Crystal; Symmetry; Case; Method; Remark; Result
BaVF6; R-3m, rhombohedral; -; r2SCAN meta-GGA; -; magnetic moment per atom 0.12 Bohr magnetons per atom
VTeSe4; C2/m, monoclinic; 2D slab, layer number N = 1; DFT-LDA; -; magnetic moment per atom 0.17 Bohr magnetons per atom
LaCuIn; P-62m, hexagonal; (10-10) surface plane, 12.9 Å thick layer; BEEF-vdW; -; density of states N(E) averaged over approximately EF ± 0.2 eV 0.828 states/eV per atom
LaSc5Zn4; P4/mmm, tetragonal; (101) surface plane, 6.5 Å thick layer; r2SCAN meta-GGA; -; electron work function 3.47 eV
Cd5HgS3Se3; Cm; -; HSE06 hybrid DFT; doubtful: it includes the strain energy of another functional's geometry; formation energy referenced to the R3m phases of Hg2SSe and Cd2SSe 3.793 meV atom⁻¹
MgHg2ZnS4; R3m; (11-20) surface, 8.0 Å film; AM05; -; ionization energy 5.90 eV
VRh4Pt4; I4/mmm, tetragonal; -; PET-OMat-S (machine-learned potential); -; bulk modulus K 246 GPa
InGaSb2; P4/mmm; -; SevenNet-0 (machine-learned potential); -; volume per atom 26.9 Å3/atom
V5MnRu4; P4/mmm, tetragonal; -; DFT (PBEsol); -; softest optical mode frequency at q = 0 (negative if unstable) 67.83 cm^-1
CdSn2ZnTe4; P-1; -; PET-OMAD-S (machine-learned potential); -; volume per atom 27.6 Å3/atom
Hg2Zn3Te5; I-4m2; -; Stillinger-Weber (force field); -; "Hill-averaged shear modulus GH 17.49 GPa; polycrystalline Young's modulus (Hill) 46.79 GPa; elastic modulus C11 76.93 GPa; elastic modulus C12 31.03 GPa; elastic modulus C13 37.79 GPa; elastic modulus C33 65.37 GPa"
chalcopyrite MgSnSb2; -; (110) surface plane, 4.6 Å thick layer; DFT (PBEsol); -; EA 4.25 eV